Simulation summary

Q: What does ωB97M-V//r2SCAN+rVV10 give for the reaction C3H7Cl2OSi* + H* → C3H8Cl2OSi at a full inhibitor layer of trichloro(propyl)silane (bound by Si(nPr)Cl3 + H* → SiC3H7Cl2* + HCl; 2.5 per nm²) on amorphous HfO2 with 6.7 OH per nm² (1.19 nm² cell) (remark: r2SCAN+rVV10 missed its lab check on layers' densities and losses; one patch of a glass that a learned potential made)?
A: The activation energy (E_act) is 1.21 eV, the ΔE_rxn (adsorbed products) is 1.12 eV, the energy change of reaction, with the gaseous product released from the surface is 2.79 eV and the desorption energy of the gaseous by-product is 1.67 eV.

Task: estimate the rev-vdW-DF2//r2SCAN+rVV10 result for the reaction H2(g) + Cl* → H* + HCl(g) (exchange with a surface group; the two bonds swap partners) at a surface Si atom on Cl-terminated Si(001)-(2×1) under −3.0% in-plane strain (2.22 nm² surface cell) (remark: not checked against measurements).
Answer: activation barrier from the adsorbed state 2.04 eV, apparent activation energy (TS relative to the separated reactants) 2.00 eV and reverse barrier height with respect to the products in their adsorbed state 1.43 eV

Task: estimate the RPBE//r2SCAN+rVV10 result for the reaction Ge2H5* → GeH* + GeH4(g) (elimination from an adsorbed fragment; the group's GeH3 leaves with one of its own H atoms) at the two atoms of one dimer (Ge-Ge2H5 and Ge-H) on H/Si(001)-(2×1), H-covered everywhere but the reaction site (2.36 nm² surface cell) (remark: not checked against measurements; the saddle covers only part of the step).
Answer: activation energy relative to the initial point of the path 1.40 eV, E_b,rev from an intermediate state 0.19 eV and overall energy barrier including desorption (largest rise from any state to a later one) 1.55 eV

Q: What does ωB97M-V//r2SCAN+rVV10 give for the reaction O-H* + Ru(PhEt)(Et-chd) → O-Ru(PhEt)(Et-chd·H)* (Ru(PhEt)(Et-chd) = (1-ethyl-1,4-cyclohexadiene)(ethylbenzene)ruthenium) on β-Si3N4(0001) surface terminated with 6.0 OH nm⁻² and 6.0 NH nm⁻² (1.50 nm² supercell) (remark: r2SCAN+rVV10 missed its lab check on barriers; a lower path may exist; the slab has a lower form)?
A: The E_a from the adsorbed state is 1.10 eV and the apparent barrier (transition state vs. separated reactants) is 0.07 eV.

Q: What does rev-vdW-DF2//r2SCAN+rVV10 give for the reaction C6H13S* → C6H13* + S* at a full inhibitor layer of hexanethiol (bound by HexSH → C6H13S* + ½ H2; 6.1 per nm²) on bare W(110) surface (1.48 nm² supercell) (remark: r2SCAN+rVV10 missed its lab check on layers' densities and losses; the reference surface relaxed to a lower form)?
A: The activation energy (E_act) is 0.47 eV.

Task: estimate the HSE06-D3(BJ)//r2SCAN+rVV10 with a ωB97M-V cluster correction result for the reaction O-MoCl3(OH)* + H2O → O-MoCl2(OH)2* + HCl (co-reactant's ligand exchange; following O-H* + MoCl5 → O-MoCl4* + HCl and then O-MoCl4* + H2O → O-MoCl3(OH)* + HCl; the grafted Mo is bonded to one O of the surface) on OH-terminated α-cristobalite SiO2(101), 4.9 single SiOH/nm² (1.63 nm² surface cell) (remark: r2SCAN+rVV10 missed its lab check on barriers).
Answer: activation barrier from the adsorbed state 1.02 eV, apparent activation energy (TS relative to the separated reactants) -0.04 eV, reverse barrier height with respect to the products in their adsorbed state 0.26 eV and overall energy barrier including desorption (largest rise from any state to a later one) 1.26 eV

Q: What does RPBE//r2SCAN+rVV10 give for the reaction Hf(OiPr)4 → Hf(OiPr)3* + OiPr* (Hf(OiPr)4 = tetraisopropoxohafnium) on bare Mo(110) surface (1.54 nm² supercell) (remark: r2SCAN+rVV10 missed its lab check on barriers)?
A: The E_a from the adsorbed state is 0.41 eV and the apparent barrier (transition state vs. separated reactants) is 0.62 eV.

Q: What does HSE06-D3(BJ)//r2SCAN+rVV10 give for the reaction N-H* + GaMe3 → N-GaMe2* + CH4 (first ligand exchange) on NH2/H-terminated AlN(10-10) (one NH2 per surface Al, one H per surface N) (0.93 nm² supercell) (remark: r2SCAN+rVV10 missed its lab check on barriers)?
A: The E_a (from the adsorbed state) is 1.45 eV, the ΔE‡ relative to separated reactants is 0.32 eV and the back-reaction barrier from the surface-bound products is 1.13 eV.

Q: What does optB88-vdW//r2SCAN+rVV10 give for the reaction O-H* + SiMe2(NMe2)2 → O-SiMe2(NMe2)* + HNMe2 (SiMe2(NMe2)2 = bis(dimethylamino)dimethylsilane) on TiN(111) with θ(O) = 1 at the next N sites and θ(H) = 1/3 on top of the O (0.93 nm² supercell) (remark: r2SCAN+rVV10 missed its lab check on barriers; from a constrained structure, not a true saddle)?
A: The E_a from the adsorbed state is 1.48 eV and the apparent barrier (transition state vs. separated reactants) is 0.16 eV.

Task: estimate the r2SCAN+rVV10 result for the etch step *Ti + *OH + HF(g) → *Ti-F + H2O(g) (HF turning OH into H2O; once the site has reacted with 1 HF) on adsorbate-free anatase TiO2(001) (1.28 nm² surface cell) (remark: not checked against measurements; a barrierless path may exist; a better way to the gas may need less; a higher saddle may lie on the way; no saddle was found).
Answer: forward activation energy, relative to the initial state (IS) 1.78 eV

Task: estimate the RPBE//r2SCAN+rVV10 result for the reaction MoCl5 → MoCl4* + Cl* (dissociative adsorption) on bare Au(111) surface (1.16 nm² surface cell) (remark: r2SCAN+rVV10 missed its lab check on barriers).
Answer: activation barrier from the adsorbed state 0.37 eV, apparent activation energy (TS relative to the separated reactants) 1.12 eV, activation energy of the reverse reaction 0.05 eV and effective energy barrier (largest climb from any state to any later state on the path) 1.12 eV

Q: What does rev-vdW-DF2//r2SCAN+rVV10 give for the reaction In (adatom) + Ga (top layer) → In (top layer) + Ga (adatom) (an adatom's exchange into the top layer) on clean GaSb (110) (1.58 nm² surface cell) (remark: not checked against measurements)?
A: The forward reaction barrier, E_a,fwd is 0.82 eV and the activation energy of the reverse reaction is 0.57 eV.